At the DD-PBE0 on HSE06 geometries level, Si_La in hexagonal La₂O₃ (charge 0, spin 1/2, about Cs symmetry, nucleus: La with 7 O at 2.39 to 2.85 Å, with the most spin, mean of 2 alike) (remark: hardly checked against measurements for such a metal; this charge is never the stable one; probably depends on the cell's size; the orbital term is left out, and may be large; the isotropic part lacks core polarization) shows an A_iso(¹³⁹La) of 31.7 MHz and an axial component T of the ¹³⁹La A-tensor (A∥ = a_iso + 2T) of 10.8 MHz.